Calculated properties

compound & functional & conduction band offset (second layer relative to the first layer) [eV] & valence band offset (first layer relative to the second layer) [eV] & calculated band gap of the first layer [eV] & calculated band gap of the second layer [eV] \\
\hline
interface of In$_{0.9375}$Ga$_{0.0625}$As$_{0.9375}$Sb$_{0.0625}$ with In$_{0.5}$Al$_{0.5}$As$_{0.3125}$Sb$_{0.6875}$ on a (001) InAs substrate & HSE06 + SOC & 1.05 & -0.288 & 0.202 & 0.963 \\